Calculated properties

We ran r2SCAN+D3(BJ) on Ni₂Nb₄S₈Te₃Se [P1] and found that its mixing energy relative to NiNb₂S₄Se₂ and NiNb₂S₄Te₂ in the C2/m structure is 0.520 meV/atom.